First-principles data

According to PBE0-D3(BJ)/SMD//B3LYP-D4 with no outer waters and a literature proton hydration energy, the reaction [WO2(C2H4NO2)(OH)2]⁻(aq) ⇌ [WO3(C2H4NO2)(OH)]²⁻(aq) + H⁺(aq) (ligand, in any protonation state: glycinate) (remark: the same calculation in ωB97M-V/SMD missed its lab check; the method's mean absolute error on like measurements is 4.1 log units) has a pKa value at 25 °C of 14.6.
According to HSE06 ΔSCF on r2SCAN+rVV10 geometries, an O atom (in HO2; bonded to H and O) of reacted O3 (split into OH (with H from the slab, on Si) and HO2 (with H from the slab, on Si)) on 4H-SiC(0001) with a full monolayer of hydrogen atop the surface silicon atoms (coverage 1.02 per nm²) (remark: not checked against measurements; other products may be lower; less sure, as electrons probably drifted into a level that the hole pulls down) has an O 1s core-level shift with respect to O bound to another O in gaseous O3 of -2.94 eV.
According to rev-vdW-DF2, AlFI3 adsorbed on Al/Rh-terminated RhAl(110) (remark: an adsorbate has partly split; some starts fell apart, so it may be short-lived) has a total net Bader charge summed over the adsorbate atoms of -0.27 e, an adsorption-induced work function shift Δφ for a surface area of 1.01 nm² per adsorbate of 0.04 eV and a maximum harmonic vibrational wavenumber of the adsorbate of 540 1/cm.
At the rev-vdW-DF2 level, the reaction Ta((CH3)3CN)(N(CH3)2)3* → Ta((CH3)3CN)(CH3NCH2)(N(CH3)2)2* + H* on Al-terminated Al3Ta(110) (remark: this method missed its lab check; the barrier may be too low, as DFT didn't follow the whole path) shows an activation energy from the adsorbed reactant of 1.22 eV and an apparent activation barrier, referenced to the gas-phase reactant of -1.35 eV.
According to harmonic transition-state theory on RPBE//rev-vdW-DF2, Br atom transfer from adsorbed WBr4 to the Si-terminated (112) surface of tetragonal WSi2, leaving WBr3* (remark: the surface itself rearranges; the saddle has no imaginary mode on a rigid slab; the saddle is mainly another motion than the bond's breaking; further bonds break past the saddle) has a base-10 logarithm of the forward reaction rate constant in s⁻¹ at 200 °C of 11.8, a base-10 logarithm of the forward reaction rate constant in s⁻¹ at 300 °C of 11.9 and a base-10 logarithm of the forward reaction rate constant in s⁻¹ at 400 °C of 12.0.
According to rev-vdW-DF2, the NH2 adsorbate layer on the mixed Ni–Si termination of NiSi(010) (axis convention b < a < c) (1.16 nm² cell) (remark: not checked against measurements) has an integral formation energy per adsorbate at 0.9 nm⁻², NH3(g)/H2(g) references of -0.97 eV, an integral formation energy per adsorbate at 3.5 nm⁻², NH3(g)/H2(g) references of -0.95 eV, an integral formation energy per adsorbate at 5.2 nm⁻², NH3(g)/H2(g) references of -0.90 eV, an integral formation energy per adsorbate at 6.9 nm⁻², NH3(g)/H2(g) references of -0.83 eV and an integral formation energy per adsorbate at 7.8 nm⁻², NH3(g)/H2(g) references of -0.72 eV.
According to DFT (r2SCAN), the Σ83 (119)[1-10] symmetric tilt grain boundary in fcc Cu (remark: this method missed its lab check; may depend on the cell's size) has a γGB of 0.722 J/m2 and an area-normalised excess volume of 0.17 angstrom.
According to transition-state theory on HSE06-D3(BJ)//r2SCAN+rVV10, the reaction O-H* + HfCp2Me2 → O-Hf(C5H5)2Me* + CH4 (HfCp2Me2 = bis(cyclopentadienyl)dimethylhafnium) at a full inhibitor layer of acetylacetone (enol) (bound by Hacac + OH* → C5H7O2* + H2O; 3.3 per nm²) on amorphous HfO2 with 6.7 OH per nm² (1.19 nm² cell, gas at 10 Pa) (remark: not checked against measurements; a surface atom is drawn up, over an unknown barrier; an unconfirmed saddle; one patch of a glass that a learned potential made; with estimated vibrations) has a log10 of the forward rate constant from the adsorbed state (s⁻¹) at 250 °C of -11.8.
According to HSE06 on r2SCAN geometries, an In atom (neighbours O at 2.08, 2.12, 2.12, 2.18 and 2.26 Å; nearest metal In at 3.17 Å; 6.64 Å from the defect) at an O vacancy holding one H (charge 0; as H on metal; the missing O was bonded to 3 In and 1 Ga; nearest metals In at 1.8 Å, In at 2.4 Å, Ga at 2.5 Å, In at 3.5 Å and In at 3.6 Å) in a-InGaZnO (In:Ga:Zn = 2:1:1) (remark: a learned potential made the glass; this form is never the stable one in HSE06) has an atomic s spin population ρs in the PAW sphere of 0.004 electrons, a p-orbital spin population in the atom's PAW sphere of 0.002 electrons and a d spin density integrated over the atom's PAW sphere of 0.001 electrons.
According to RPBE ΔSCF on r2SCAN+rVV10 geometries, a surface W atom (bonded to 10 W, and to O of the adsorbate; 0.1 Å above the adsorbate-free surface's top heavy atom) beside intact adsorbed MeOH on bare W(110) surface (coverage 0.88 per nm²) (remark: its lab check passed, but had no case like this) has a BE(W 4f7/2) relative to the Fermi edge with single-line experimental calibration of 31.41 eV and a W 4f7/2 core-level shift with respect to the substrate line of 0.02 eV.
At the harmonic transition-state theory on RPBE//rev-vdW-DF2 level, the surface reaction Si3H8(ads) + Cl(ads) → SiH3SiH2SiH2(ads) + HCl(ads) on Si-terminated PtSi(011) (lattice parameters b < a < c) shows a log₁₀(k1/s⁻¹), forward step, per site with θ = 1 for each adsorbed reactant, T = 200 °C of -3.2, a log₁₀(k1/s⁻¹), forward step, per site with θ = 1 for each adsorbed reactant, T = 300 °C of -0.6, a log₁₀(k1/s⁻¹), forward step, per site with θ = 1 for each adsorbed reactant, T = 400 °C of 1.3 and a log10 of the backward rate constant in site⁻¹ s⁻¹ at 300 °C and unit coverages of 3.8.
At the HSE06 (relaxed in HSE06) level, the nitrogen-on-oxygen substitutional defect in InGaZnO4 (amorphous, low density, 5.53 g/cm³) (at an O site originally bonded to Zn at 2.07 Å, In at 2.09 Å, In at 2.15 Å, Zn at 2.17 Å) (remark: a learned potential made the glass; not checked against measurements, and a related check on crystals missed; the RPA puts such levels lower in energy; one site in one model) shows an E_CBM - E(1+/1-) of 0.91 eV.
At the HSE06-D3(BJ)//r2SCAN+rVV10 level, the etch step (*O)3SiH + HCl(g) → (*O)3SiCl + H2(g) (HCl replacing H) on hydroxylated α-cristobalite SiO2(101) (4.9 OH/nm², single silanols) (1.63 nm² cell) shows a vacuum-referenced energy of the slab's lowest unoccupied state after reaction and desorption of any volatile product of -1.42 eV.
According to BEEF-vdW on rescaled rev-vdW-DF2 geometries, Mg substituting for one Si atom in the top layer of the Co/Si-terminated CoSi(100) surface (remark: the same calculation in rev-vdW-DF2 missed its lab check on pure metals) has an E_seg (vs. equivalent site 4.4 Å deep, negative when this site is preferred) of -0.62 eV.
According to DFT (r2SCAN), a Nb-on-Ga substitution in GaN (net spin 0 μB at charge +2 and 1 μB at charge +1) (remark: such values missed their lab check) has a Franck–Condon energy EFC in final charge state +2, from the ground-state geometry of initial charge state +1 of 0.61 eV, a Huang–Rhys factor on the q = +2 potential energy surface, starting from the q = +1 structure of 12, an effective phonon frequency ħΩ for charge state +2 in the +2/+1 configuration coordinate diagram of 46 meV, a Franck–Condon energy EFC in final charge state +1, from the ground-state geometry of initial charge state +2 of 0.57 eV, a Huang–Rhys factor on the q = +1 potential energy surface, starting from the q = +2 structure of 11 and an effective phonon frequency ħΩ for charge state +1 in the +2/+1 configuration coordinate diagram of 44 meV.
According to RPBE ΔSCF on r2SCAN+rVV10 geometries, a surface Al atom (bonded to 6 Ru and 2 Al, and to F of the adsorbate; 0.1 Å above the adsorbate-free surface's top heavy atom) beside reacted SF6 (split into F3S (on Ru), 2 × F (on Al and Ru) and F (on Al)) on bare RuAl(110) surface (coverage 1.00 per nm²) (remark: its lab check passed, but had no case like this; its calibration, in a metal, may not carry over; other products may be lower) has a BE(Al 2p3/2) relative to the Fermi edge with single-line experimental calibration of 72.33 eV.
At the DFT (PBEsol) level, rutile-phase TiO2 containing 1 Mg in place of Ti and 1 vacant O site per 8 formula units (lowest arrangement found, (101) film clamped to the lattice of SnO2, space group P1) (remark: not checked against measurements; for one orientation of the dopants) shows an energy cost of straining the stress-free cell of 81.9 meV per formula unit, a mean biaxial stress (negative if compressive) of 8.3 GPa, an in-plane misfit strain from the basal lattice constant (tensile positive) of 3.46 % and an in-plane strain imposed via lattice parameter c (positive = tensile) of 8.01 %.
At the ωB97M-V//ωB97X-D3(BJ) level, the gas-phase reaction MoCl(CO)3⁻ → Mo(CO)3 + Cl⁻ (remark: not checked against measurements) shows a dissociation energy at 0 K of 3.41 eV.
According to DFT (r2SCAN), CsCl-type IrAl(110) under a thin melt-quenched Al2O3 layer (layer of 49 atoms per nm², mean of 2 samples, 101 Å² surface cell) (remark: not checked against measurements; a learned potential made the layer; a wider cell would probably scatter more) has a share of surface-reflected electrons that conserve k∥ of 0.85 and an electron band-switching probability on reflection of 0.08.
At the harmonic transition-state theory on rev-vdW-DF2 level, CH3CCH* -> CH3CC* + H* on δ-Ni2Si(100) with Ni termination, in the b < a < c setting (remark: this method missed its lab check on barriers) shows a base-10 logarithm of the forward reaction rate constant in s⁻¹ at 200 °C of 4.1, a base-10 logarithm of the forward reaction rate constant in s⁻¹ at 300 °C of 5.7, a base-10 logarithm of the forward reaction rate constant in s⁻¹ at 400 °C of 6.9, a log10 of the backward rate constant in site⁻¹ s⁻¹ at 300 °C and unit coverages of 7.5 and a log10 of the fraction of gas-phase collisions with the surface that lead to reaction at 300 °C of 0.0.
According to r2SCAN + T-matrix and Boltzmann transport, P on O's site in wurtzite BeO (P63mc) (charge -1, no free-carrier scattering, 1e20 defects/cm³) (remark: this method missed its lab check on dopants that give free carriers; the defect's scattering is probably a little low; the change in the bonds probably reaches beyond the atoms calculated) has an average inverse relaxation time for phonon-defect scattering at 3 THz of 0.92 ns⁻¹, an average inverse relaxation time for phonon-defect scattering at 4 THz of 3.8 ns⁻¹, an average inverse relaxation time for phonon-defect scattering at 6 THz of 44 ns⁻¹, an average inverse relaxation time for phonon-defect scattering at 8 THz of 210 ns⁻¹, an average inverse relaxation time for phonon-defect scattering at 12 THz of 120 ns⁻¹ and an average inverse relaxation time for phonon-defect scattering at 16 THz of 120 ns⁻¹.
According to DFT (r2SCAN), an In atom (bonded to 6 O; 3.54 Å from the defect) at an O vacancy (charge +2; the missing O was bonded to 2 In, 1 Ga and 1 Zn; nearest metals Ga at 1.7 Å, Zn at 2.1 Å, In at 2.4 Å, In at 2.5 Å and In at 3.5 Å) in a-InGaZnO (In:Ga:Zn = 2:3:1) (remark: such values missed their lab check, which had only other elements; a learned potential made the glass; includes a lasting rearrangement of the glass) has a QCC C_Q for In-115 of -118 MHz and an EFG asymmetry parameter η of 0.67.
According to scalar-relativistic r2SCAN, the hydrogen–cesium neutral-atom pair in isolation (lowest electronic state found, positive if the Cs end is positive) has a μ at 2 Å separation of 5.36 D.
According to HISS, S on O's site in monoclinic ZrO2 (P21/c) (on the O site with 3 Zr neighbours at a mean 2.09 Å, net spin 0 μB at charge +4 and 1 μB at charge +3) (remark: it has rearranged away from the named sites; one charge is never the lowest (negative U); a lower electronic state was found; the host also self-traps holes; such values missed their lab check) has a vertical photoionisation energy for hole release from charge state +4 of 4.78 eV.
According to DFT (r2SCAN), cleavage along a (111) plane doped with S at Si sites in Si (Fd-3m) (1.95 S per nm² or 1 per 4 primitive cells of the plane, neutral cell, cut between atomic planes 2.36 Å apart) has a cleavage stress σ at an opening of 2.2 Å (unrelaxed) of 2.15 GPa.
At the HSE06 + Boltzmann transport with a constant mean free path level, CaAu2Si2 (I4/mmm) (r2SCAN structure) (remark: the same calculation in r2SCAN missed its lab check) shows a Hall carrier density at 295 K from the absolute value of the average Hall coefficient of 18.9 ×10²² cm⁻³ and a Hall mobility at 295 K normalized to a 1 nm mean free path of 0.220 cm²/Vs.
According to hybrid DFT (HSE06), diffusion of interstitial Ru in AlN (path: the lowest for long-range travel within one plane, charge +2) (remark: not checked against measurements) has an E_mig of 3.46 eV.
At the ωB97X-D3(BJ) level, the prereaction adduct in the vapor-phase silylation AlH(CH3)2 + Si2Cl6 → Al(SiCl3)(CH3)2 + SiHCl3 (singlet) shows an entropy relative to the separated reactants at 298 K and 1 bar of -157.0 J/(mol K), a length of the additional Al-Cl bond between the two reactants of 2.51 angstrom, a Mayer bond order (MBO) of the additional Al–Cl bond linking the reactants of 0.33 and a q_Hirshfeld (first reactant fragment) of -0.13 e.
At the DFT (r2SCAN) level, a free-standing [111] NW (diameter 1.09 nm) of PtAl (P2_13) (54 atoms per repeat, as Al27Pt27) shows a fractional coordination loss 1 − ⟨Z⟩/Z_bulk of the ideal cut (neighbors within 3.12 Å) of 25 % and an undercoordinated atom fraction (as cut, before relaxation) of 72 %.
According to RPBE//rev-vdW-DF2, the reaction chain-C6* → 2 CCC* on Al/Ir-terminated IrAl(110) (chain-C6: a chain of bare carbon atoms) (remark: not checked against measurements) has a ΔEr (each adsorbed species calculated separately) of 0.71 eV.
At the ωB97X-D3(BJ) level, gaseous SnFI⁻ (doublet, anion of: fluoroiodotin) shows a Sn partial atomic charge (Hirshfeld) of -0.15 e, a F partial atomic charge (Hirshfeld) of -0.41 e, an I partial atomic charge (Hirshfeld) of -0.44 e, a Hirshfeld spin on Sn of 0.89, a Hirshfeld spin on F of 0.04 and a Hirshfeld spin on I of 0.07.
According to RPBE-D3//r2SCAN+rVV10, RuCp2 adsorbed on bare GaAs(110) (coverage 0.74 per nm², intact) (remark: the same calculation in r2SCAN+rVV10 missed its lab check) has an adsorption energy (negative if bound) of -0.55 eV.